{"formula": "AgCu5P", "sg": "P4/mmm", "case": "strained +2.25% in shear between [110] and [001]", "xc": "r2SCAN", "589 nm reflectivity [%]": 57.73, "589 nm refractive index": 2.237, "k (589 nm)": 3.270, "193 nm refractive index": 1.279, "k (193 nm)": 1.645}
{"formula": "BaGe7P12", "sg": "R-3", "case": "+1% biaxial strain in the (0001) plane", "xc": "r2SCAN", "cell volume per atom [A^3/atom]": 22}
{"formula": "Zn4Ca2SrBaSi4", "sg": "C2/m", "xc": "PBEsol", "remark": "doubtful", "average DOS within approximately ±0.4 eV of the Fermi level [states/eV per atom]": 0.273}
{"formula": "ZnIr2Mn", "sg": "P4/mmm", "xc": "MACE-MPA-0 (machine-learned potential)", "remark": "not the ground state", "ΔEf [eV per atom]": -0.2}
{"formula": "W4Hf5", "sg": "P-3m1", "xc": "PBEsol", "ρ [g/cc]": 16.31, "mean nearest-neighbour distance [Å]": 2.700, "a-axis lattice constant [Å]": 4.732, "lattice constant c [Å]": 8.547, "⟨dNN⟩ (Hf site, 8-fold coordination) [Å]": 2.918}
{"formula": "AsTe2", "sg": "C2/m", "xc": "WC", "remark": "doubtful: it includes the strain energy of another functional's geometry", "ΔEf [eV per atom]": 0.1}
{"formula": "NbW8", "sg": "I4/mmm", "case": "+3% biaxial strain in the (001) plane", "xc": "r2SCAN", "(001) out-of-plane strain [%]": -2.032}
{"formula": "ZrNb4B6", "sg": "Cmmm", "xc": "r2SCAN", "average DOS within approximately ±0.4 eV of the Fermi level [states/eV per atom]": 0.202}
{"formula": "Ir4Ta4NaBa3", "sg": "I4mm", "xc": "PET-MAD-S 1.6 (machine-learned potential)", "ΔEf [eV per atom]": -0.3}
{"formula": "TiCo6Si4", "sg": "P-6m2", "xc": "BEEF-vdW", "calculated Eg [eV]": 0.0}
{"formula": "CoIr2W", "sg": "Amm2", "xc": "MACE-MPA-0 (machine-learned potential)", "lowest Γ-point phonon frequency excluding acoustic modes (imaginary reported as negative) [cm^-1]": 96.80}
{"formula": "GaCo3Fe2", "sg": "P-3m1", "case": "(0001)-plane biaxial strain: +3%", "xc": "LDA", "magnetic moment per atom [μB/atom]": 1.6}
{"formula": "ScSrBa2O6", "sg": "Fm-3m", "xc": "optB88-vdW", "cell volume per atom [A^3/atom]": 17}
{"formula": "Mo2NbHfN4", "sg": "P-3m1", "case": "P-3m1-ordered, unlike-pair fraction 33%", "xc": "PBEsol", "average DOS within approximately ±0.4 eV of the Fermi level [states/eV per atom]": 0.489, "total energy with respect to the P3m1-ordered phase [meV atom⁻¹]": -0.721}
{"formula": "MgCu2Sr2O2Se2", "sg": "I4/mmm", "xc": "HSE06", "calculated smallest direct gap [eV]": 2.603}
{"formula": "alpha-Co", "sg": "P6_3/mmc", "case": "UUDD spin arrangement", "xc": "PBEsol", "remark": "doubtful", "average DOS within approximately ±0.4 eV of the Fermi level [states/eV per atom]": 1.574}